Compound & Space group & System & Method & Remark & Result & expt. \\
\hline
HfTi$_2$Ru$_3$ & P4/mmm & - & r2SCAN meta-GGA & - & formation energy from the elements -0.83 eV/atom & - \\
Ta$_3$C$_2$ & R-3c & - & r2SCAN meta-GGA & - & volume 12.8 A^3/atom & - \\
ordered SrS$_{0.25}$Se$_{0.75}$ & Pmmm & - & r²SCAN+D3(BJ) & without LO-TO splitting & highest optical phonon frequency at Γ 214 cm-1 & - \\
MgSeO4 & Cmcm & - & r2SCAN meta-GGA & - & formation energy from the elements -1.57 eV/atom & MgSeO4 (phase not stated): formation enthalpy = -968.51 kJ/mol (298 K) \\
L10 VIr & P4/mmm & - & HSE06 hybrid DFT & without LO-TO splitting & highest optical phonon frequency at Γ 258 cm-1 & - \\
rock salt magnesium selenide & - & -2% uniaxial deformation along [111] & r2SCAN meta-GGA & - & E$_{strain}$ 3.058 meV/atom; uniaxial stress σ (positive in tension) -2.370 GPa & - \\
TiVW$_2$ & Cmmm & - & r2SCAN meta-GGA & - & room-temperature resistivity 18.3 μΩ·cm & - \\
Nb$_6$WZn & I4/mmm & - & HSE06 hybrid DFT & - & volume 17.2 A^3/atom & - \\
Rb3Na2I5 & Immm & - & DFT-LDA & - & volume 36.4 A^3/atom & - \\
ZrHf$_2$SSe$_5$ & P3m1 & -1% uniaxial deformation along [11-20] & rVV10 & - & lowest q = 0 optical phonon frequency ν$_{opt}$ (minus sign if imaginary) 18.12 cm-1 & - \\
Sr$_2$Mn$_2$OSe$_2$F$_2$ & I4/mmm & under an applied pressure of 12 GPa & HSE12s & - & net magnetization 1.11 μB/atom & - \\
ordered Zn$_{0.5}$Mg$_{0.5}$S & P4/mmm & - & HSE06 hybrid DFT & - & computed smallest valence-to-conduction band gap at the same k-point 1.920 eV & - \\
InAsS$_4$ & I-4 & - & DFT-LDA & - & stiffness matrix element C33 40.33 GPa; stiffness matrix element C44 20.79 GPa; Poisson's ratio (Voigt–Reuss–Hill average) 0.287; speed of sound (longitudinal, polycrystalline) 3.448 km s⁻¹; polycrystalline shear wave velocity 1.883 km s⁻¹; elastic Debye temperature θ$_D$ 218.1 K & - \\
KRhF$_6$ & R-3 & under an applied pressure of 10 GPa & HSE06 hybrid DFT & without LO-TO splitting & highest optical phonon frequency at Γ 689 cm-1 & - \\
Ba3CaTe4 & Cmmm & -1% biaxial strain in the (001) plane & mBEEF & - & volume 41.3 A^3/atom & - \\
Al2PAs & Pmc21 & +1% uniaxial strain along [100] & GLLB-SC & - & computed smallest valence-to-conduction band gap at the same k-point 2.921 eV & - \\
InGa2AlO6 & R-3 & at 10 GPa & PET-OMat-S+D3(BJ) (machine-learned potential) & - & lattice thermal conductivity at 300 K, averaged over x, y and z 7.468 W m-1 K-1; 300 K lattice thermal conductivity (LTC) transverse to the c axis 7.215 W m-1 K-1; κ$_L$ along the c axis at 300 K 7.974 W m-1 K-1; isotropic average of the lattice thermal conductivity tensor at 300 K in the absence of isotopic disorder 7.488 W m-1 K-1 & - \\
CaCuMgSi$_2$ & I-4m2 & - & DFT (PBEsol) & without LO-TO splitting & highest optical phonon frequency at Γ 443 cm-1 & - \\
Cs$_4$BiAsSb$_4$ & Fmm2 & - & DFT (PBEsol) & - & lowest q = 0 optical phonon frequency ν$_{opt}$ (minus sign if imaginary) 18.43 cm-1 & - \\
Ca$_4$GeAs & P4/mmm & - & r2SCAN meta-GGA & - & volume 29.4 A^3/atom & - \\
YAg$_2$Al$_3$ & P6/mmm & - & TPSS & - & formation energy from the elements -0.34 eV/atom & - \\
CdSn$_4$O$_5$ & I-4m2 & in the CdZn$_4$O$_5$ lattice & MACE-MPA-0 (machine-learned potential) & without LO-TO splitting & highest optical phonon frequency at Γ 728 cm-1 & - \\
tantalum monoxide & R-3m & in the VO lattice & HSE06 hybrid DFT & - & lowest q = 0 optical phonon frequency ν$_{opt}$ (minus sign if imaginary) 479.2 cm-1 & - \\
Rb$_2$Ca$_2$SbBi & P4mm & in the K$_2$Ca$_2$SbBi lattice & HISS+SOC & - & computed E$_g$ 1.75 eV & - \\
CaIn3 & Fm-3m & - & DFT-LDA & - & formation energy from the elements -0.29 eV/atom & - \\
lead selenide & R3m & - & HSE06 hybrid DFT & - & computed E$_g$ 1.96 eV & PbSe (cubic, Fm-3m): band gap = 0.28 eV \\
Pb$_2$SnSTe$_2$ & P3m1 & under an applied pressure of 6 GPa & r2SCAN meta-GGA & doubtful & min. Pb–1NN distance 2.926 angstrom & - \\
MnGaGe & P4/nmm & uniaxial [100] strain of -2.4%, laterally clamped & PBEsol+DMFT & - & largest screened d-shell local moment in the paramagnetic phase 2.310 μB; highest instantaneous on-site magnetic moment of the d electrons 2.830 μB & - \\
CsK$_2$F$_3$ & P-3m1 & - & DFT-LDA & - & computed smallest valence-to-conduction band gap at the same k-point 5.614 eV & - \\
TiV$_5$W$_2$ & I4/mmm & - & DFT (PBEsol) & - & bulk modulus 215 GPa & - \\
Mo3Ag & P2/m & - & DFT (PBEsol) & - & formation energy from the elements 0.37 eV/atom & - \\
CsK$_2$TeH & P4/mmm & - & DFT (PBEsol) & - & volume 33.5 A^3/atom & - \\